crystal; symmetry; theory; remark; result
Be4SiN4; P3m1, #156; r2SCAN; -; magnetization M 0.0 μB/atom
europium(II) phosphate; P-3, #147; r2SCAN+rVV10; the magnetic order is undecided; "maximum local magnetic moment 6.74 Bohr magnetons; μ0M 1.15 T; energy advantage of parallel spin alignment over the best alternative arrangement 0.0 meV per magnetic atom"
CaPtSi; P213; r2SCAN; -; incompressibility 92 GPa
SrCaSi2N4; P-1; an optimally tuned hybrid (PBE-based); -; "tuned SR EXX fraction 25.1 %; spatial spread of the Wannier orbital on which the hybrid functional is tuned 1.66 Å²"